[r²SCAN] K2Se4TlV(001) [No. 121], 15.3 Å thick: surface energy σ = 0.20 J/m^2
[GGA-PBEsol] In3Rh7(110) [No. 12], 7.7 Å thick: calculated E_gap = 0.00 eV